Computed values

OH-terminated amorphous SiO2 (4.1 OH nm⁻²), C atom (in C2H6NSb; bonded to 3 H and N; one of 2 alike) of the adsorbed product of the step O-H* + O-Sb(NMe2)2* → (O)2Sb(NMe2)* + HNMe2 (earlier: Sb(NMe2)3 binds at O-H and loses NMe2 as HNMe2), surface concentration Γ = 0.69 nm⁻²
functional: r2SCAN+rVV10
remark: one small patch, and a learned potential made the glass; the surface is metastable, as it has a lower form; the product may have lower forms
shortest C–H bond: 1.09 Å
maximum C–H bond length: 1.10 Å
carbon–nitrogen bond length: 1.45 Å
height along the surface normal, measured from the adsorbate-free slab's topmost heavy atom: 2.3 Å

aminated m-HfO2(001) surface with bridging NH2 and bridging OH coverages of 3.8 and 3.8 nm⁻², respectively, C atom (bonded to 3 H and C; C-C 1.50 Å) of intact adsorbed acetylacetone (enol), surface concentration Γ = 0.95 nm⁻²
functional: r2SCAN+rVV10
remark: the surface is metastable, as it has a lower form; at best metastable, as a reacted form is lower
shortest C–H bond: 1.09 Å
maximum C–H bond length: 1.10 Å
height along the surface normal, measured from the adsorbate-free slab's topmost heavy atom: 2.1 Å

hydroxylated α-Al2O3(0001) termination with 15.3 μ-OH/nm², C atom (in a molecule with no bond to the surface; bonded to 2 H, C and Ru; one of 2 alike) of intact adsorbed tricarbonyl(2,3-dimethylbutadiene)ruthenium, surface concentration Γ = 0.73 nm⁻²
functional: r2SCAN+rVV10
shortest C–H bond: 1.08 Å
maximum C–H bond length: 1.09 Å
length of the C–C bond: 1.44 Å
carbon–ruthenium bond length: 2.20 Å
height along the surface normal, measured from the adsorbate-free slab's topmost heavy atom: 3.1 Å

Ru(0001), with a quarter layer of O in hcp hollows (2×2), C atom (in C4H11NSi; bonded to 3 H and C; 1.7 Å above the adsorbate-free surface's top heavy atom) of reacted SiH3(NEt2) (split into C4H11NSi (on O and Ru) and 2 × H (on Ru)), coverage 0.99 per nm²
functional: r2SCAN+rVV10
remark: other products may be lower
shortest C–H bond: 1.09 Å
maximum C–H bond length: 1.12 Å
length of the C–C bond: 1.52 Å

hydroxylated monoclinic ZrO2(-111), with 4.5 bridging OH per nm², C atom (bonded to 2 H, N and C; one of 3 alike) of intact adsorbed NEt3, coverage 0.75 per nm²
functional: r2SCAN+rVV10
shortest C–H bond: 1.09 Å
maximum C–H bond length: 1.10 Å
carbon–nitrogen bond length: 1.47 Å
length of the C–C bond: 1.51 Å
height along the surface normal, measured from the adsorbate-free slab's topmost heavy atom: 1.8 Å

(0001) surface of β-Si3N4 with NH2 and NH coverages of 6.0 and 6.0 nm⁻², C atom (in C9H24N3Zr; bonded to 3 H and N; one of 3 alike) of the adsorbed product of the step N-H* + Zr(NEtMe)4 → N-Zr(NEtMe)3* + HNEtMe, surface concentration Γ = 0.67 nm⁻²
functional: r2SCAN+rVV10
remark: the product may have lower forms
shortest C–H bond: 1.09 Å
maximum C–H bond length: 1.10 Å
carbon–nitrogen bond length: 1.46 Å
height along the surface normal, measured from the adsorbate-free slab's topmost heavy atom: 2.8 Å

bare Ir(111), C atom (bonded to 3 H and N; one of 4 alike) of intact adsorbed Hf(NEtMe)4, coverage 0.63 per nm²
functional: r2SCAN+rVV10
shortest C–H bond: 1.09 Å
maximum C–H bond length: 1.10 Å
carbon–nitrogen bond length: 1.47 Å
height along the surface normal, measured from the adsorbate-free slab's topmost heavy atom: 2.8 Å